Computed values

- monoclinic Y5O7 [C2/m], +3% [010] uniaxial strain: WC density of states N(E) averaged over approximately EF ± 0.4 eV 0.155 states/eV per atom
- trigonal SnW2Se8 [P-3m1]: rev-vdW-DF2 density of states N(E) averaged over approximately EF ± 0.4 eV 0.545 states/eV per atom